{"compound": "bare a-InGaZnO4", "system": "reaction HfCl3* → HfCl2* + Cl* (further dissociation; following HfCl4 → HfCl3* + Cl*; the grafted Hf is bonded to three O of the surface), 1.16 nm² cell", "method": "transition-state theory on RPBE//r2SCAN+rVV10", "remark": "not checked against measurements; one patch of a glass that a learned potential made; other bonds change too", "base-10 logarithm of the rate constant in s⁻¹ for crossing the activation barrier at 100 °C": 8.7, "base-10 logarithm of the rate constant in s⁻¹ for crossing the activation barrier at 200 °C": 9.3, "base-10 logarithm of the rate constant in s⁻¹ for crossing the activation barrier at 300 °C": 9.8, "base-10 logarithm of the rate constant in s⁻¹ for crossing the activation barrier at 400 °C": 10.1}
{"compound": "clean Si(111)-2×2 with adatoms", "system": "band of the antisymmetric C-H stretch of CH3 bonded to Si (2 modes per cell) at the reacting site after the step SiH3CH3(g) → SiH2CH3* + H* (at an adatom and the nearest rest atom (bare Si and bare Si)), 1.5 nm² cell", "method": "r2SCAN+rVV10", "remark": "not checked against measurements; this method's intensities are noisy on Si and Ge, and weak ones by twofold or more; the product may have lower forms", "infrared band strength per cell for out-of-plane polarisation [km/mol]": 1.7}
{"compound": "Mo atom at the [1-210]-axis symmetric tilt grain boundary on the (20-21) plane of hcp Ru", "system": "most stable site, one solute atom per 0.72 nm²", "method": "r²SCAN", "shortest Mo-Ru distance from the solute [angstrom]": 2.66, "Bader charge of the Mo solute [e]": 0.84, "Voronoi volume of the Mo solute [Å^3]": 14.8}
{"compound": "clean m-HfO2(001)", "system": "C atom (bonded to 2 H, C and S) of intact adsorbed EtSH, coverage 0.95 per nm²", "method": "r2SCAN ΔSCF on r2SCAN+rVV10 geometries", "remark": "not checked against measurements; the surface is metastable, as it has a lower form; at best metastable, as a reacted form is lower", "core-level C 1s binding-energy shift (relative to C bonded to 2 H, C and S in gaseous EtSH) [eV]": -0.54, "initial-state part of the C 1s shift (relative to C bonded to 2 H, C and S in gaseous EtSH) [eV]": 0.79, "final-state (screening) part of the C 1s shift (relative to C bonded to 2 H, C and S in gaseous EtSH) [eV]": -1.33}
{"compound": "α-cristobalite SiO2(101) with 4.9 single silanols per nm²", "system": "Cl atom (in CHCl3MoO2; bonded to Mo; Cl-Mo 2.26 Å) of the adsorbed product of the step O-MoCl4* + HCOOH → O-MoCl3(O2CH)* + HCl (earlier: MoCl5 binds at O-H and loses Cl as HCl), coverage 0.61 per nm²", "method": "PBEsol ΔSCF on r2SCAN+rVV10 geometries", "remark": "its lab check passed, but had no case like this; the product may have lower forms", "Cl 2p3/2 binding energy (referenced to the vacuum level of the adsorbate-free surface, calibrated to one measured line) [eV]": 205.25}
{"compound": "OSG network (SiCOH) of composition Si27C18O45H54 with 1.5 silicon atoms per CH3 group", "system": "one CO molecule", "method": "transition-state theory on PBE0-D3(BJ) on r2SCAN+rVV10 geometries", "remark": "not checked against measurements; the glass is a bond-switching model; uncertain by an order of magnitude or more; a real film may be far more permeable; in some cells a lower path may be missing, or the top is approximate, as no saddle converged, or one of the path's saddles is unconfirmed, so the barrier may be too low", "base-10 logarithm of the dilute-gas permeability P in mol/(m s Pa) at 25 °C, median across 5 cells": -18.0, "base-10 logarithm of the dilute-gas permeability P in mol/(m s Pa) at 200 °C, median across 5 cells": -16.8, "base-10 logarithm of the dilute-gas permeability P in mol/(m s Pa) at 400 °C, median across 5 cells": -16.1}
{"compound": "gas-phase ion-pair formation e⁻ + SnF4(py) → SnF4⁻ + pyridine⁺ + e⁻", "system": "py: pyridine", "method": "B2GP-PLYP-D3(BJ)//ωB97X-D3(BJ)", "remark": "not checked against measurements", "minimum energy thermochemically required for the reaction at 0 K [eV]": 8.02}
{"compound": "the aqueous cleavage of the Si-N bond of SiF3-NHSiH3 (a cluster model of silicon nitride) by HF2⁻", "system": "no further explicit waters, etchant at 1 mol/L, associative path", "method": "ωB97M-V/SMD//B3LYP-D4", "remark": "this method missed its lab check; with so few waters the separated reactants lie too high, so the etchant seems too reactive", "complexation free energy at 25 °C (reactant complex minus separated reactants) [kJ mol⁻¹]": 10.6, "Gibbs energy of activation Δ‡G for TS1 measured from the isolated reactants (formation of the Si-F bond, 25 °C) [kJ mol⁻¹]": 14.9, "relative Gibbs energy of intermediate 1 (adduct, 25 °C, separated reactants = 0) [kJ mol⁻¹]": -35.6, "G_rel of the second TS (H transfer and Si–F bond formation, 25 °C, zero at the isolated reactants) [kJ mol⁻¹]": 3.7, "second-intermediate free energy referenced to the free reactants (adduct, 25 °C) [kJ mol⁻¹]": -104.6, "ΔG(separated reactants → product complex) at 25 °C [kJ mol⁻¹]": -79.4}
{"compound": "Sc-doped polar orthorhombic HfO2 (Pca2₁) with Sc on 6.25% of cation sites and charge-compensating vacancies on 1.56% of O sites", "system": "(001) film at +3% biaxial strain, one quasi-random Hf30Sc2O63 cell", "method": "r2SCAN+rVV10", "effective coordination number around Sc": 5.8, "average bond distance of Sc to its bonded neighbors [angstrom]": 2.145, "effective coordination number around Hf": 6.4, "average bond distance of Hf to its bonded neighbors [angstrom]": 2.141, "effective coordination number around O": 3.3, "average bond distance of O to its bonded neighbors [angstrom]": 2.142}
{"compound": "the reaction SiO* → O* + Si* on Mo(110) precovered with 10.7 O per nm²", "system": "1.12 nm² cell", "method": "optB88-vdW//rev-vdW-DF2", "remark": "not checked against measurements; the layer has a lower arrangement that the search missed", "reaction energy with each species adsorbed separately [eV]": -0.26}
{"compound": "elementary step cyclo[CH(SiH3)CHCHCHCH]* → c-C5H5* + SiH3* on the nickel-terminated δ-Ni2Si(100) surface (cell with b < a < c)", "method": "optB88-vdW//rev-vdW-DF2", "remark": "the same calculation in rev-vdW-DF2 missed its lab check; it probably has a faster way to split", "forward activation barrier from the adsorbed reactant [eV]": 1.18, "ETS − E(gas-phase reactant) [eV]": -1.68}
{"compound": "beta-Ga2O3 (C2/m) containing 3.2×10²¹ cerium atoms per cubic centimeter in place of 8.33% of its gallium atoms", "system": "periodic array of neutral dopants, site beside 6 O, at the undoped r2SCAN lattice, no spin-orbit coupling", "method": "r²SCAN", "remark": "not checked against measurements; one dopant per cell can't show mixed charge states; dopant states pin the Fermi level, so the carrier count is an estimate", "number of free electrons donated by each dopant atom": 0.12}
{"compound": "dissociation of adsorbed Ir(cyclo[CH2CHCHCHCHCH]) into Ir* and cyclo[CH2CHCHCHCHCH]* on Ir(211)", "method": "optB88-vdW//rev-vdW-DF2", "remark": "this method puts whole depositions too far uphill", "reaction energy with each species adsorbed separately [eV]": -0.02}
{"compound": "Heusler GaNi2Sc", "method": "r2SCAN + SOC", "remark": "not checked against measurements", "ρλ at constant λ [×10⁻¹⁶ Ω m²]": 8.76}